DFT results

- trigonal CaMg₂AsSb (P3m1, No. 156): DFT-HSE06 calculated widest DOS gap near the Fermi level E_F 1.565 eV, calculated E_gap (HOMO-LUMO) 1.565 eV
- cubic AlF₃ (Pm3̄m, No. 221): DD-r2SCANH calculated widest DOS gap near the Fermi level E_F 14.74 eV, calculated E_gap (HOMO-LUMO) 14.74 eV; vs measured: AlF3 (R-3c): band gap = 11.0 eV (approximate value)
- rhombohedral ZnTiF₆ (R3̄, No. 148), point defect Cd_{Zn}, 1 in 4: M06-2X calculated widest DOS gap near the Fermi level E_F 10.65 eV, calculated E_gap (HOMO-LUMO) 10.65 eV
- In5AlP4As2 (P-4m2), Sn substituting for In (next to 4 As), 1 in 20: WC calculated widest DOS gap near the Fermi level E_F 0.383 eV, calculated E_gap (HOMO-LUMO) 0.000 eV
- rhombohedral Sc₂In₂GaN₅ (R3̄m, No. 166): r2SCAN+rVV10 calculated widest DOS gap near the Fermi level E_F 2.102 eV, calculated E_gap (HOMO-LUMO) 2.102 eV
- CuBSSe (Cc), P substituting for S, 1 in 10: DFT-HSE06 calculated widest DOS gap near the Fermi level E_F 2.006 eV, calculated E_gap (HOMO-LUMO) 0.000 eV
- orthorhombic Ga₃AlP₂Sb₂ (Pmm2, No. 25): DFT-HSE06 calculated widest DOS gap near the Fermi level E_F 0.942 eV, calculated E_gap (HOMO-LUMO) 0.942 eV
- tetragonal Ga₂Se₂Te (I4₁md, No. 109), point defect Sn_{Te}, 1 in 8: MGGAC calculated widest DOS gap near the Fermi level E_F 1.307 eV, calculated E_gap (HOMO-LUMO) 1.307 eV